{"compound": "MgY2F8", "space_group": "C2/m", "system": "(010) surface, 10.5 Å film", "method": "vdW-DF-cx", "electron affinity [eV]": 1.75}
{"compound": "scheelite LuVO4", "system": "substitutional Ag impurity at the Lu site, 1 out of 8", "method": "DFT-HSE06", "calculated widest gap near the Fermi level [eV]": 2.359, "calculated gap between filled and empty levels [eV]": 1.582, "measured": "undoped LuVO4 (I41/amd): band gap 3.8 eV (single crystal)"}
{"compound": "Ba2Pd3AgIn4", "space_group": "C222", "system": "neutral Pd vacancy (4-fold site), 30-site supercell, all Δμ = 0 relative to the elemental phases", "method": "r²SCAN+SOC", "remark": "doubtful: it includes the strain energy of another functional's geometry", "formation energy [eV]": 1.15}
{"compound": "Pt3Cu4", "space_group": "R3m", "method": "DFT-HSE06", "density of states within about 0.2 eV of the Fermi level [states/eV per atom]": 0.323}